bare W(110), pentakis(dimethylamido)tantalum adsorbed on a full inhibitor layer of acetic acid (bound by AcOH → C2H3O2* + ½ H2; 7.4 per nm²), 1.48 nm² cell, gas at 10 Pa; transition-state theory on optB88-vdW//r²SCAN+rVV10 (remark: not checked against measurements; with estimated vibrations); common logarithm of the fraction of sites occupied by the intact molecule at equilibrium at 250 °C, disregarding reactions -8.6